Simulation summary

According to r2SCAN+rVV10, the band of the symmetric C-H stretch of CH3 bonded to Si (3 modes per cell) at the reacting site after the step N-H* + SiMe3Cl → N-SiMe3* + HCl on (0001) surface of β-Si3N4 bearing 6.0 NH2 and 6.0 NH per square nanometer (1.5 nm² surface cell) (remark: such values missed their lab check in r2SCAN+rVV10; the product may have lower forms) has a position of the band's lowest-lying mode in the harmonic approximation of 3001 cm-1 and a harmonic wavenumber of the highest mode in the band of 3006 cm-1.